compound	space group	system	functional	result
wurtsalt ZnZrN₂	-	temperature: 300	Boltzmann equation in the hybrid HSE06	direction-averaged lattice thermal conductivity κ_lat at room temperature from the HSE06 phonon BTE 9.25 W/m·K; lattice contribution to the thermal conductivity at room temperature, minimized over direction (Boltzmann equation, HSE06 hybrid functional) 8.90 W/m·K; highest-to-lowest directional ratio of lattice thermal conductivity κl at room temperature obtained by solving the BTE with HSE06 1.06; mean frequency-normalised phonon linewidth at room temperature from HSE06 Boltzmann transport 3.00 %; κC/(κP + κC) at room temperature (phonon BTE, HSE06) 2.00 %
Na₃BiO(OH)₄·2H₂O	P1̄	-	HSE	theoretical energy gap 5.4 eV